{"formula": "low-density amorphous InGaZnO4 (4.75 g/cm³)", "case": "Zn atom (bonded to 4 O; 2.86 Å from the defect) at an O vacancy (charge +2; the missing O was bonded to 1 Ga and 2 Zn; nearest metals Ga at 2.5 Å, Zn at 2.8 Å, Zn at 2.9 Å, In at 3.0 Å and Ga at 3.7 Å)", "xc": "r²SCAN", "remark": "not checked against measurements; a learned potential made the glass; without the cell's charged background, about 0.2 eV higher per unit of positive charge; with the core hole its sign may differ", "initial-state Zn 1s binding-energy shift (relative to its element's mean in the defect-free film) [eV]": -0.01, "initial-state Zn 1s binding-energy shift (relative to the same atom without the defect) [eV]": 0.44}